First-principles data

| formula | symmetry | case | theory | QTAIM charge of the N atom with the defect in the +1 charge state [e] | QTAIM charge of the N atom with the defect in the 0 charge state [e] | QTAIM charge of the N atom with the defect in the -1 charge state [e] |
|---|---|---|---|---|---|---|
| MgZn7Se8 | F-43m | interstitial N, an ordered alloy | r²SCAN | -1.12 | -1.12 | -1.43 |